First-principles data

According to r2SCAN meta-GGA, cubic perovskite SrNbO3 [Pm-3m] (fixed BaNbO3 cell) has a mean nearest-neighbour distance of 2.219 angstrom and a mean bond length between the Sr site and its 12 nearest neighbours of 2.899 angstrom.
At the GGA-PBE level, Pt2Ge [P63/mmc] (fixed Co2Ge cell) shows a mean nearest-neighbour distance of 2.374 angstrom and an average distance from the Pt site to the atoms in its nearest-neighbour shell of 2.569 angstrom.
At the GGA-PBEsol level, MnFe3Ni4 [P2/m] (+1.5% biaxial strain in the (001) plane, other dimensions held) shows a mean nearest-neighbour distance of 2.472 angstrom, a shortest Mn–neighbor distance in the first coordination shell of 2.496 angstrom and a maximum distance from Mn to its first-shell neighbors of 2.522 angstrom.
At the GGA-PBEsol level, Sc3RuIr2P3 [Amm2] (+2% biaxial strain parallel to (010), zero out-of-plane strain) shows a mean nearest-neighbour distance of 2.529 angstrom, a shortest P–neighbor distance in the first coordination shell of 2.452 angstrom and a maximum distance from P to its first-shell neighbors of 2.751 angstrom.
According to GGA-PBEsol, HfTiVN3 [I4mm] (+1% biaxial strain parallel to (001), zero out-of-plane strain) has a mean nearest-neighbour distance of 2.058 angstrom, a shortest Ti–neighbor distance in the first coordination shell of 1.995 angstrom and a maximum distance from Ti to its first-shell neighbors of 2.290 angstrom.
According to GGA-PBEsol, a nanosheet of TiReS4 has a mean nearest-neighbour distance of 2.371 angstrom, a vertical distance between the top and bottom atoms of 3.076 angstrom, a lattice parameter a of 3.159 angstrom, a b-axis length of 5.561 angstrom and a mean bond length between the Ti site and its 6 nearest neighbours of 2.403 angstrom.
At the GGA-PBEsol level, a nanosheet of HgTaSeS2 shows a mean nearest-neighbour distance of 2.334 angstrom, a vertical distance between the top and bottom atoms of 5.888 angstrom, a lattice parameter a of 6.205 angstrom, a b-axis length of 6.593 angstrom and a mean bond length between the Ta site and its 3 nearest neighbours of 2.299 angstrom.
At the GGA-PBEsol level, Fe2PdPt [P3m1] (fixed Fe2PdNi cell) shows a mean nearest-neighbour distance of 2.503 angstrom and a mean bond length between the Pt site and its 12 nearest neighbours of 2.619 angstrom.
At the GGA-PBE level, a nanosheet of Sn4STe7 (fixed Mo4STe7 cell) shows a mean nearest-neighbour distance of 2.870 angstrom, a vertical distance between the top and bottom atoms of 16.06 angstrom and a mean bond length between the Sn site and its 8 nearest neighbours of 3.193 angstrom.
According to GGA-PBEsol, Sr3PbO [Pm-3m] (fixed Ba3PbO cell) has a mean nearest-neighbour distance of 2.951 angstrom and a mean bond length between the Sr site and its 2 nearest neighbours of 2.725 angstrom.
At the r2SCAN meta-GGA level, Sc3Y2Al3N8 [Cm] (fixed Sc3In2Al3N8 cell) shows a mean nearest-neighbour distance of 2.059 angstrom and a mean bond length between the Y site and its 6 nearest neighbours of 2.283 angstrom.
According to GGA-PBE, Na2KSe3 [Amm2] (fixed Na2KS3 cell) has a mean nearest-neighbour distance of 2.723 angstrom and an average distance from the Se site to the atoms in its nearest-neighbour shell of 2.442 angstrom.
According to GGA-PBE, Ga5AlAs6 [Cm] (+1.5% biaxial strain parallel to (001), zero out-of-plane strain) has a mean nearest-neighbour distance of 2.507 angstrom, a shortest Al–neighbor distance in the first coordination shell of 2.495 angstrom and a maximum distance from Al to its first-shell neighbors of 2.513 angstrom.
At the GGA-PBEsol level, a nanosheet of NbW3Se8 (fixed NbW3S8 cell) shows a mean nearest-neighbour distance of 2.517 angstrom, a vertical distance between the top and bottom atoms of 3.503 angstrom and a mean bond length between the Se site and its 3 nearest neighbours of 2.523 angstrom.
According to GGA-PBE, Ba2CuS3 [P-6] (fixed Ba2CuSe3 cell) has a mean nearest-neighbour distance of 2.592 angstrom and an average distance from the S site to the atoms in its nearest-neighbour shell of 2.280 angstrom.
According to PBE+D3(BJ), Ga4Se3S [P3m1] (+3.6% shear strain between [11-20] and [0001]) has a mean nearest-neighbour distance of 2.442 angstrom, a shortest Ga–neighbor distance in the first coordination shell of 2.391 angstrom and a maximum distance from Ga to its first-shell neighbors of 2.474 angstrom.
According to GGA-PBEsol, a nanosheet of CdI2 (biaxial strain ε∥ = +1.6%) has a mean nearest-neighbour distance of 2.991 angstrom, a vertical distance between the top and bottom atoms of 3.351 angstrom, a shortest I–neighbor distance in the first coordination shell of 2.991 angstrom and a maximum distance from I to its first-shell neighbors of 2.991 angstrom.
At the GGA-PBE level, Li7Ag2N3 [R-3m] (+1.8% shear strain between [1-100] and [0001]) shows a mean nearest-neighbour distance of 2.058 angstrom, a shortest Ag–neighbor distance in the first coordination shell of 2.097 angstrom and a maximum distance from Ag to its first-shell neighbors of 2.102 angstrom.
According to GGA-PBE, TiGe [P63mc] (fixed SnGe cell) has a mean nearest-neighbour distance of 2.672 angstrom and a mean bond length between the Ti site and its 4 nearest neighbours of 2.690 angstrom.
According to r2SCAN meta-GGA, Hg3SnS2Te2 [P4/mmm] (fixed Pb3SnS2Te2 cell) has a mean nearest-neighbour distance of 2.902 angstrom and a mean bond length between the Hg site and its 6 nearest neighbours of 3.110 angstrom.
According to GGA-PBEsol, BiNiO3 [R3c] (+1.6% biaxial strain in the (0001) plane, other dimensions held) has a mean nearest-neighbour distance of 2.041 angstrom, a shortest Bi–neighbor distance in the first coordination shell of 2.358 angstrom and a maximum distance from Bi to its first-shell neighbors of 2.422 angstrom.
At the GGA-PBEsol level, MgGeN2 [R-3m] (fixed MgSnN2 cell) shows a mean nearest-neighbour distance of 2.194 angstrom and a mean bond length between the Ge site and its 6 nearest neighbours of 2.146 angstrom.
At the GGA-PBE level, rutile-type ZrO2 (fixed SnO2 cell) shows a mean nearest-neighbour distance of 2.086 angstrom and a mean bond length between the Zr site and its 6 nearest neighbours of 2.094 angstrom.
According to DFT-LDA, Li8TiO6 [P63cm] (fixed Li8SiO6 cell) has a mean nearest-neighbour distance of 1.841 angstrom and a mean bond length between the Ti site and its 4 nearest neighbours of 1.789 angstrom.
According to GGA-PBE, CrTaO4 [Cmmm] (-3% biaxial strain parallel to (001), zero out-of-plane strain) has a mean nearest-neighbour distance of 1.946 angstrom, a shortest Ta–neighbor distance in the first coordination shell of 1.944 angstrom and a maximum distance from Ta to its first-shell neighbors of 1.995 angstrom.
According to GGA-PBE, Al3P2As [P3m1] (+1% uniaxial deformation along [0001], cell otherwise fixed) has a mean nearest-neighbour distance of 2.417 angstrom, a shortest P–neighbor distance in the first coordination shell of 2.407 angstrom and a maximum distance from P to its first-shell neighbors of 2.411 angstrom.
At the PBE+D3(BJ) level, PtTe [R-3m] (+2% biaxial strain parallel to (0001), zero out-of-plane strain) shows a mean nearest-neighbour distance of 2.628 angstrom, a shortest Te–neighbor distance in the first coordination shell of 2.628 angstrom and a maximum distance from Te to its first-shell neighbors of 2.628 angstrom.
At the GGA-PBE level, MgCd2Zn5S8 [P3m1] (fixed MgCd2Zn5Se8 cell) shows a mean nearest-neighbour distance of 2.506 angstrom and a mean bond length between the S site and its 4 nearest neighbours of 2.547 angstrom.
According to r2SCAN meta-GGA, Pt4SiPb3 [Pm] (fixed Pt4SiGe3 cell) has a mean nearest-neighbour distance of 2.490 angstrom and a mean bond length between the Pb site and its 8 nearest neighbours of 2.731 angstrom.
At the r2SCAN meta-GGA level, Ta2NbN3 [P3] (-2.4% uniaxial deformation along [11-20], cell otherwise fixed) shows a mean nearest-neighbour distance of 2.065 angstrom, a shortest Nb–neighbor distance in the first coordination shell of 2.025 angstrom and a maximum distance from Nb to its first-shell neighbors of 2.172 angstrom.
At the r2SCAN meta-GGA level, V2Nb3Ta2C7 [R3m] (-3% uniaxial deformation along [0001], cell otherwise fixed) shows a mean nearest-neighbour distance of 2.158 angstrom, a shortest Nb–neighbor distance in the first coordination shell of 2.179 angstrom and a maximum distance from Nb to its first-shell neighbors of 2.230 angstrom.
According to GGA-PBEsol, Bi2O2Te [I4/mmm] (on the lattice of Bi2O2Se) has a mean nearest-neighbour distance of 2.494 angstrom and a mean bond length between the Te site and its 20 nearest neighbours of 3.527 angstrom.